Calculated properties

| crystal | symmetry | case | method | remark | result |
|---|---|---|---|---|---|
| β-Si3N4 | - | point defect Hf_Si, total spin moment of 0 μB in the 0 charge state and 1 μB in the -1 charge state | r²SCAN | such values missed their lab check | relaxation energy (charge 0, from the geometry of charge -1) 1.13 eV; Huang Rhys factor (charge 0, from the geometry of charge -1) 27; effective phonon energy (charge 0, along the 0/-1 configuration coordinate) 37 meV; relaxation energy (charge -1, from the geometry of charge 0) 0.85 eV; Huang Rhys factor (charge -1, from the geometry of charge 0) 21; effective phonon energy (charge -1, along the 0/-1 configuration coordinate) 33 meV |
| amorphous InGaZnO4 of low density (5.53 g/cm³) | - | O atom (bonded to 2 In and 1 Ga; 2.15 Å from the defect) at interstitial H (charge -1; as a hydroxyl; nearest metals In at 2.5 Å, Ga at 2.5 Å, Ga at 2.6 Å, Zn at 2.6 Å and In at 3.1 Å) | r²SCAN | such values missed their lab check; a learned potential made the glass; metals trap two of the electrons, and in HSE06 such forms are almost never as stable as charge +1; includes a lasting rearrangement of the glass | quadrupole coupling C_Q of ¹⁷O 5.44 MHz; field-gradient asymmetry η 0.64 |
| amorphous Al2O3 surface with an OH density of 7.2 nm⁻² | - | H2 adsorbed on a full inhibitor layer of butylphosphonic acid (bound by BuPO3H2 + OH* → PC4H10O3* + H2O; 5.4 per nm²), 1.11 nm² surface unit cell | HSE06-D3(BJ)//r2SCAN+rVV10 | r2SCAN+rVV10 missed its lab check on layers' densities and losses; one patch of a glass that a learned potential made; the reference surface relaxed to a lower form; the slab has a lower form | molecular adsorption energy (negative if bound) -0.10 eV |
| an extra Li atom in organosilicate glass (SiCOH) with two methyl groups to three Si | - | charge +1, mean over cells | r²SCAN | not checked against measurements; the glass is a bond-switching model | barrier to migrate 10 Å from its lowest site 0.82 eV |
| 0°-aligned WSe2 bilayer undergoing interlayer slip from AbA-BcB to AbA-CaC stacking | - | registry given bottom first, anions in caps | r2SCAN+rVV10 | - | lattice constant (fixed at the lone layer's) 3.303 Å; change in the electrostatic potential step (vacuum above minus below) 95.4 mV; switchable 2D polarization (half the magnitude of the change in the vertical dipole per area) 0.422 pC/m |
| wurtzite Al0.75Sc0.25N with O on 6.25% of the anion sites and compensating vacancies on 2.08% of the cation sites | - | (0001) film at +1% biaxial strain, one quasi-random Al35Sc12N45O3 cell, single domain | r2SCAN+rVV10 | - | clamped-ion piezoelectric constant e33 -0.42 C/m²; internal-strain part of the piezoelectric constant e33 2.72 C/m²; clamped-ion elastic constant C33 373 GPa |
| Pt_4 cluster adsorbed on Ir(111) | - | lowest-energy structure found, unreacted with the surface | PBEsol | the same calculation in r2SCAN+rVV10 missed its lab check; a larger cell may hold a lower, longer shape | binding energy per atom against isolated adatoms (positive if bound) 0.40 eV; energy to detach one atom as an isolated adatom 0.51 eV; energy per atom relative to the bulk metal 0.62 eV; energy to split into adsorbed clusters of 2 and 2 atoms 0.86 eV |
| the gas-phase dissociation GaHF2 → GaF2 + H | - | - | ωB97M-V//ωB97X-D3(BJ) | not checked against measurements | bond dissociation energy at 0 K 3.38 eV |
| free-standing HfO2 slab (parent phase: antipolar orthorhombic Pbca, orientation: (010), cation layers: 6) | - | indexed with a = 10.0 Å, b = 5.2 Å, c = 5.0 Å, coverage of 5 H2O per 50 Å² on each surface | r2SCAN+rVV10 | not checked against measurements | effective coordination number in cation layer 1 (counted from the surface, mean of both faces) 6.9; effective coordination number in cation layer 2 (counted from the surface, mean of both faces) 6.9; effective coordination number in cation layer 3 (counted from the surface, mean of both faces) 6.9 |
| interstitial F in amorphous In-Ga oxide (In:Ga = 1:1) | - | mean over 3 sites with 3 In around the defect's anion, Fermi level at the conduction band minimum, against ½F2 | HSE06 | a learned potential made the glass; not checked against measurements | formation energy (charge -1) -2.92 eV |
| monoclinic (P21/c) Hf0.5Zr0.5O2 with Y on 6.25% of the cation sites and compensating vacancies on 1.56% of the O sites | - | clamped to the polar phase's (111) plane at +1% biaxial strain, in its own lowest orientation, one quasi-random Hf15Zr15Y2O63 cell | HSE06 on r2SCAN+rVV10 geometries | not checked against measurements; the monoclinic phase is strongly distorted | highest filled level relative to the polar Pca21 film's (aligned at the anions) -0.12 eV; lowest empty level relative to the polar Pca21 film's (aligned at the anions) 0.40 eV |
| the reactant complex of the gas-phase abstraction NbF5 + SiH3 → NbF4 + SiH3F | - | doublet | PBE0-D3(BJ)//ωB97X-D3(BJ) | not checked against measurements | enthalpy at 298 K relative to the separated reactants -19.8 kJ/mol |
| amorphous ternary oxide containing gallium and zinc in a mole ratio of 1 to 5 | - | O atom (bonded to 1 Ga and 3 Zn; 2.91 Å from the defect) at an O vacancy holding one H (charge -1; as H on metal; the missing O was bonded to 2 Ga and 1 Zn; nearest metals Ga at 1.7 Å, Zn at 1.8 Å, Ga at 2.5 Å, Zn at 3.1 Å and Zn at 3.3 Å) | r²SCAN | not checked against measurements; a learned potential made the glass; metals trap two of the electrons, and in HSE06 such forms are almost never as stable as charge +1; without the cell's charged background, about 0.2 eV higher per unit of positive charge; with the core hole its sign may differ | initial-state O 1s binding-energy shift (relative to its element's mean in the defect-free film) -0.22 eV; initial-state O 1s binding-energy shift (relative to the same atom without the defect) -0.27 eV |
| Cl-covered Si(100)-p(2×1) with all dimers doubly occupied (one Cl per dimer Si) | - | surface Si atom (bonded to Cl and 2 Si, and to C of the adsorbate; 1.8 Å below the adsorbate-free surface's top heavy atom) beside reacted CF3COOH (inserted into a surface Si-Si bond), adsorption density 0.85 nm⁻² | HSE06 ΔSCF on r2SCAN+rVV10 geometries | other products may be lower | core-level Si 2p3/2 binding energy (from the vacuum level of the adsorbate-free surface, calibrated to one measured line) 106.21 eV; core-level Si 2p3/2 binding-energy shift (relative to the substrate's own line) 1.14 eV |
| CH3CH on the (111) surface of platinum | - | - | rev-vdW-DF2 | - | net Bader charge on the adsorbate 0.04 e; work function change on adsorption (one adsorbate per 1.29 nm²) -0.50 eV; highest harmonic wavenumber of the adsorbate 2968 cm-1 |
| ligand-exchange intermediate for CrO2Cl2(g) + BH3(g) → CrH(O)2Cl(g) + BH2Cl(g) | - | spin multiplicity 1, containing both the breaking and the forming bonds | ωB97X-D3(BJ) | - | entropy at 298 K and 1 bar relative to the separated reactants -143.8 J/(mol K); Cr-B distance (additional bond between the two reactants) 2.49 Å; Cr-B Mayer bond order (additional bond between the two reactants) 0.26; total Hirshfeld charge on the first reactant's atoms 0.12 e |
| gas-phase addition of HCl to MoOCl4 to form Mo(OH)Cl5 | - | - | ωB97M-V//ωB97X-D3(BJ) | not checked against measurements | reaction enthalpy at 298 K 93.1 kJ/mol; Gibbs energy of reaction at 100 °C and 1 bar 143.3 kJ/mol; Gibbs energy of reaction at 200 °C and 1 bar 157.0 kJ/mol; Gibbs energy of reaction at 300 °C and 1 bar 170.6 kJ/mol; Gibbs energy of reaction at 400 °C and 1 bar 184.2 kJ/mol |
| monoclinic ZrO2 | P21/c | Tc on Zr's site, in its lowest form at each charge | r²SCAN | not checked against measurements | relaxation volume (charge -1, Fermi level at the valence band top) 1.5 Å³; relaxation volume (charge -1, Fermi level at the conduction band bottom) 1.4 Å³ |
| substitutional W on the In site near the amorphous Al2O3/bixbyite In2O3(001) interface | - | depth into In2O3 (bixbyite) from interface 1: 0.9 Å | HISS | one site in one model; the same calculation in HSE06 missed its lab check | transition level above valence band of bixbyite In2O3 (+3/+2) 2.81 eV |
| amorphous ZrO2 on amorphous SiO2 | - | O atom (bonded to 4 Zr at 2.18 to 2.27 Å; 2.0 Å into the amorphous ZrO2 from the interface) in a stack | r2SCAN ΔSCF on HSE06 geometries | atoms' shifts narrowly missed their lab check; one small model of the interface | core-level O 1s binding-energy shift (relative to the mean line inside the amorphous ZrO2) 0.47 eV |
| splitting of a free CClI molecule into neutral CI and Cl fragments | - | - | B2GP-PLYP-D3(BJ)//ωB97X-D3(BJ) | not checked against measurements | bond dissociation energy at 0 K 3.32 eV |
| the reaction SiF3N(CH3)2* → N(CH3)2* + SiF3* on Si-terminated NiSi2(111) | - | - | harmonic transition-state theory on rev-vdW-DF2 | this method missed its lab check on barriers | log10 of the forward rate constant in s⁻¹ (200 °C) 3.4; log10 of the forward rate constant in s⁻¹ (300 °C) 4.6; log10 of the forward rate constant in s⁻¹ (400 °C) 5.5; log10 of the backward rate constant in s⁻¹ (300 °C, per site at unit coverages) 0.3; log10 of the reaction probability per collision from the gas (300 °C) -8.4 |
| amorphous mixed oxide of indium, gallium and zinc in the atomic proportions 1:3:6 | - | O atom (bonded to 1 Ga and 3 Zn; 3.18 Å from the defect) at an O vacancy holding one H (charge +1; as H on metal; the missing O was bonded to 1 Ga and 3 Zn; nearest metals Ga at 1.7 Å, Zn at 2.1 Å, Zn at 2.4 Å, Zn at 2.8 Å and Zn at 3.3 Å) | HSE06 on r2SCAN geometries | such values missed their lab check; a learned potential made the glass | quadrupole coupling C_Q of ¹⁷O -3.28 MHz |
| Ge(111), with one H on each top Ge atom | - | reaction Ge-H* + Hf(NMe2)4 → Ge-Hf(NMe2)3* + HNMe2 (ligand exchange on a hydrogen-ended surface), surface cell area 1.25 nm² | rev-vdW-DF2//r2SCAN+rVV10 | not checked against measurements | activation barrier (from the adsorbed state) 0.28 eV; transition-state energy (relative to the separated reactants) -0.24 eV; reverse barrier (from the adsorbed products) 0.55 eV; overall barrier (largest rise from any state to a later one, desorption included) 0.37 eV |
| CH3C(CH3)O on the (110) surface of molybdenum | - | - | rev-vdW-DF2 | - | shortest bond from adsorbate C to surface Mo 2.19 Å; shortest bond from adsorbate O to surface Mo 2.14 Å; longest C-C bond length within the adsorbate 1.51 Å; C-O bond length within the adsorbate 1.47 Å |
| pair of neutral Al and Si atoms in vacuum | - | most stable electronic state found, E = 0 for the dissociated atoms | scalar-relativistic MP2 | not checked against measurements | interaction energy (1.5 Å apart) 7.299 eV; interaction energy (1.6 Å apart) 4.185 eV; interaction energy (1.8 Å apart) 0.460 eV; interaction energy (2 Å apart) -1.436 eV; interaction energy (2.2 Å apart) -2.306 eV |
| (101)-oriented α-cristobalite SiO2 with a single-silanol surface concentration of 4.9 × 10¹⁴ cm⁻² | - | C atom (in C4H13MoN2; bonded to 3 H and N; 1.8 Å above the adsorbate-free surface's top heavy atom; one of 2 alike) of the adsorbed product of the step O-Mo(NMe2)3* → O-MoH(NMe2)2* + MeN=CH2 (earlier: Mo(NMe2)4 binds at O-H and loses NMe2 as HNMe2), adsorption density 0.61 nm⁻² | PBEsol ΔSCF on r2SCAN+rVV10 geometries | not checked against measurements; not fully relaxed in its magnetic state; the product may have lower forms | core-level C 1s binding-energy shift (relative to C bonded to 3 H and N in gaseous Mo(NMe2)4) 0.23 eV |
| amorphous Ga-Zn oxide (Ga:Zn = 2:1) | - | H atom (neighbours Ga at 1.58 Å (which has 3 O), Ga at 1.94 Å (4 O); nearest O at 2.46 and 2.49 Å; H at 2.20 Å) at an O vacancy holding two H (charge 0; as two H on metals; the missing O was bonded to 3 Ga; nearest metals Ga at 1.9 Å, Ga at 2.0 Å, Ga at 2.4 Å, Ga at 3.3 Å and Ga at 3.4 Å) | HSE06 on r2SCAN geometries | such values missed their lab check, which had only other elements; a learned potential made the glass | quadrupole coupling C_Q of ²H 0.099 MHz; field-gradient asymmetry η 0.04 |
| AlMe2Cl adsorbed on bare Si0.5Ge0.5(100), with buckled dimers (p(2×2)) | - | adsorbed as the whole molecule, 0.82 per square nanometre | rev-vdW-DF2//r2SCAN+rVV10 | the same calculation in r2SCAN+rVV10 missed its lab check; one random arrangement of the alloy; counts from the monomer, though the vapour can be largely dimers; at best metastable, as a reacted form is lower in r2SCAN+rVV10 | adsorption energy (negative if bound) -1.58 eV |
| antipolar Pbca-ZrO2 with 6.25% of the host cations replaced by silicon | - | in-plane cell vectors of the polar phase's (001) plane scaled by -3% biaxial strain, own orientation of lowest energy, one special quasi-random Zr30Si2O64 cell | r2SCAN+rVV10 | - | mean Bader charge of Si 3.28 e; mean Bader charge of Zr 2.69 e; mean Bader charge of O -1.36 e |
| RhSi | Pnma | r2SCAN structure, axes b < a < c | HSE06 + Boltzmann transport with a constant relaxation time | the same calculation in r2SCAN missed its lab check on Hall coefficients for a constant mean free path; the mean Hall coefficient's sign depends on the scattering that is assumed; so anisotropic that a polycrystal's value can lie far from the mean | ordinary weak-field Hall coefficient at 295 K (negative if electron-like) (field along a) -0.694 ×10⁻¹⁰ m³/C; ordinary weak-field Hall coefficient at 295 K (negative if electron-like) (field along b) 3.74 ×10⁻¹⁰ m³/C; ordinary weak-field Hall coefficient at 295 K (negative if electron-like) (field along c) 2.90 ×10⁻¹⁰ m³/C; ordinary weak-field Hall coefficient at 295 K (negative if electron-like) (averaged over directions) 1.98 ×10⁻¹⁰ m³/C |
| MoONCl* → MoOCl* + N* on the Mo/N-terminated β-Mo2N(001) surface | - | - | RPBE//rev-vdW-DF2 | this method puts whole depositions too far uphill | reaction energy (each species adsorbed separately) -0.01 eV |